First-principles data

When Tl₂YNpO₆ (Fm3̄m, no. 225) is calculated with r2SCAN meta-GGA, the formation energy relative to the convex hull is 86 meV atom⁻¹, the atomization energy per atom is 5.40 eV per atom, the density is 8.69 g/cc and the formation enthalpy with spin-orbit coupling is -2.436 eV per atom.